Simulation summary

According to r²SCAN+rVV10 shifted to the HSE06 gap, (C4H6O2N2)(C2H2O4)·2H2O (P-1) has a refractive index at 589 nm (at 35° from c) of 1.44, a refractive index at 589 nm (at 31° from a) of 1.60 and a refractive index at 589 nm (at 33° from b) of 1.76.
According to r²SCAN+rVV10, Fr2AgAmCl6 (Fm-3m) has a distance to the next valence band of its spin of 0.02 eV.
According to r²SCAN+U+rVV10 shifted to the HSE06 gap, MnHCO3 (P21/c) has a refractive index at 589 nm (at 11° from a) of 1.65, a refractive index at 589 nm (along b) of 1.73 and a refractive index at 589 nm (at 40° from c) of 1.83.
At the r²SCAN+U level, Sr6Co5O15 (C2) shows a magnetisation of 0.036 T.
According to r²SCAN, Ca2Au3ZnGa4 (P-4m2) has a nearest neighbours (Au–Ga) of 2.52 Å, a nearest neighbours (Zn–Ga) of 2.58 Å and a nearest neighbours (Ca–Ga) of 3.26 Å.
According to r²SCAN, Mg5Al2 (Ibam) (remark: metallic, and in good metals electrons carry most of the heat) has a bulk over shear modulus of 1.91, a longitudinal sound speed of 6.44 km/s, a transverse sound speed of 3.58 km/s, a mean sound speed of 3.98 km/s, a Debye temperature of 429 K and a minimum lattice thermal conductivity of 0.99 W/(m K).
According to r²SCAN shifted to the HSE06 gap, Cd2Si(P2O7)2 (C2/c) has a refractive index at 589 nm (at 18° from c) of 1.60, a refractive index at 589 nm (at 32° from a) of 1.62 and a refractive index at 589 nm (along b) of 1.63.
According to r²SCAN, RhCu4Au3 (I4/mmm) has a nearest neighbours (Cu–Au) of 2.62 Å and a nearest neighbours (Rh–Cu) of 2.62 Å.
At the HSE level, Sr3ThS7 (Imm2) shows a theoretical band gap of 2.5 eV.
At the r²SCAN level, La5Gd3O12 (P1) shows an electron mass (at 18° from [111]) of 0.73 m_e, an electron mass (at 16° from [01−1]) of 0.74 m_e and an electron mass (at 3° from [1−1−1]) of 0.75 m_e.
According to r²SCAN, Mn2Co3Ga (P-3m1) has a formation energy of -0.2 eV/atom.
At the r²SCAN level, MgGa2GeN4 (I-42m) shows a shear modulus of 101 GPa, a Young's modulus of 254 GPa, a Poisson ratio of 0.27, a density of 5.27 g/cm³, a hydrostatic bulk modulus of 181 GPa and a universal anisotropy index of 1.2.